First-principles data

HSE12s run on PtPd2Au in R-3m, (11-20) surface, 11.1 Å film finished: calculated bandgap = 0.00 eV
HSE06 run on Ti4Ni2O in Fd-3m, Fe substituting for Ni, 1 in 8 finished: D(E) averaged from about 0.4 eV below to about 0.4 eV above E_F = 0.362 states/eV per atom, spin polarization P close to the Fermi level = 14.65 %, net magnetic moment of the simulation cell (spin only) = 9.361 μB, maximum local spin moment = 2.820 μB
HSE06 run on orthorhombic Ca2MgAsSb in Cmc2_1, No. 36, (100) slab, 4.4 Å film finished: CBM depth below vacuum = 2.77 eV
TM run on orthorhombic RuB2, boron-site gallium (Ga(B)), 25% Ga finished: D(E) averaged from about 0.4 eV below to about 0.4 eV above E_F = 0.298 states/eV per atom